Simulation summary

According to r²SCAN, Sb for Ge in plane 4 (site 3, with 1 Ge and 3 Si as neighbours) at a contact of amorphous Ti0.50(Si,Ge)0.50 on Si0.5Ge0.5, sample 4 has a dopant-induced volume change of 9.27 Å^3, a residual energy following removal of the dopant impurity of 0.00013 eV and an unsigned residual change in volume following dopant removal of 0.97 Å^3.

At the PET-MAD (a learned potential, unrelaxed) level, the B-for-Ge substitution at site 3 in plane 1 of the a-Ti<sub>0.33</sub>(Si,Ge)0.67-on-Si<sub>0.5</sub>Ge<sub>0.5</sub> contact (coordination 1 Ti + 2 Ge + 1 Si, sample 2) shows a dopant segregation energy referenced to the bulk of 0.618 eV.